Within r2SCAN+rVV10, initially bare diamond(100), with symmetric dimers (2×1), after adsorbing 7.9 HF per nm² (lateral cell area of 1.01 nm²) (remark: from a provisional projection; r2SCAN+rVV10's magnetism here may be an artefact) is found to have an arithmetic mean of the H-C ICOHP over added H atoms bonded to 1 C of -8.45 eV and a mean BO(H–C) by ICOBI, added H bonded to 1 C of 0.90.